DFT results

With r2SCAN+rVV10, we obtain for Sc2Pt2Hg (P4mm) an average volume per atom of 18.3 Å3/atom.
With r2SCAN+rVV10, we obtain for W2MoSe6 (Cmcm, #63) a crystal density of 8.37 g cm⁻³, a formation energy ΔEcp relative to the most competing phases of -2 meV/atom and a cohesive energy per atom of 5.00 eV atom⁻¹.
With our DFT code (r2SCAN), we obtain for GaP with 10% GaAs, doped with 10^19.1 cm⁻³ Be, grown at 1000 °C with anion share 0.45 (remark: in holes, at the solubility limit) a log₁₀ of the upper limit on doping in cm⁻³ of 20.34.
Calculations on SnSe, doped with 10^18.64 cm⁻³ Na, grown at 283 °C with anion share 1 with HSE (33% exact exchange) yield an acceptor binding energy of 0.00300 eV.
Calculations on Na3ScBr6 (R3) with r2SCAN+rVV10 yield an enthalpy of formation of -1.85 eV atom⁻¹.
With VASP (PBEsol), we obtain for BAs doped to 10^18.5 cm⁻³ with beryllium, grown at 900 °C in 10^−1 bar of hydrogen with the anion chemical potential a fraction 0 of the way from the anion-poor to the anion-rich limit, and subsequently annealed at 600 °C a decimal logarithm of the hole number density per cubic centimetre of 18.42 and a dopant chemical potential relative to saturation of -0.547 eV.
Calculations on MgCr2Ge2 (I4/mmm) with DFT (PBE) yield a crystal density of 5.47 g cm⁻³, a formation energy ΔEcp relative to the most competing phases of 224 meV/atom, a cohesive energy per atom of 3.36 eV atom⁻¹ and a DOS at the Fermi level of 0.57 per eV per atom.
With r2SCAN+rVV10, we obtain for La2SbO2 (I4/mmm, #139) a crystal density of 6.30 g cm⁻³, a cohesive energy per atom of 6.38 eV atom⁻¹ and a DOS at the Fermi level of 0.17 per eV per atom.